First-principles data

Crystal & Space group & System & Functional & Remark & Formation enthalpy [eV] \\
\hline
Sn4Se5S3 & Cm, #8 & neutral Se monovacancy (site 1 of 3), 24-atom cell, from the pure elements & PET-OMAD-S+D3(BJ) (machine-learned potential) & - & 1.49 \\
SnZnSe2 & R3m, #160 & neutral Sn antisite on the Se site (next to 3 Sn), 28-atom cell, from the pure elements & PBE+D3(BJ) & - & 1.36 \\
SnSiGe2 & P3m1 & neutral Ge vacancy (site 2 of 4), 32-atom cell, from the pure elements & rev-vdW-DF2 & doubtful: it includes the strain energy of another functional's geometry & 1.95 \\
In2GaAs2Sb & P3m1 & neutral As-on-Sb antisite, 24-atom cell, from the pure elements & LAK & doubtful: it includes the strain energy of another functional's geometry & -0.79 \\
arsenic telluride (As2Te3) & - & neutral Te monovacancy (site 2 of 2) in a sheet, 30-atom cell, Te-rich & LDA & doubtful: it includes the strain energy of another functional's geometry & 0.67 \\
TaWSe4 & P-6m2 & neutral Se vacancy (next to 3 Ta), 24-atom cell, from the pure elements & PET-OMAD-S (machine-learned potential) & doubtful: it includes the strain energy of another functional's geometry & 2.88 \\
Bi4S3Te3 & P-1, #2 & neutral Bi self-interstitial, 30-atom cell, from the pure elements & PBE+D3(BJ) & doubtful & 1.36 \\
silica (SiO2) & P1, #1 & neutral O monovacancy (site 2 of 8), 24-atom cell, Si-rich & MACE-MPA-0 (machine-learned potential) & - & 1.85 \\